Simulation summary

2H-molybdenum diselenide [P63/mmc, #194], interstitial Co
functional: DD-RSH-CAM
dNN(Co–Se) at q = +2: 2.33 Å
dNN(Co–Se) at q = +1: 2.30 Å
dNN(Co–Se) at q = 0: 2.30 Å
dNN(Co–Se) at q = -1: 2.36 Å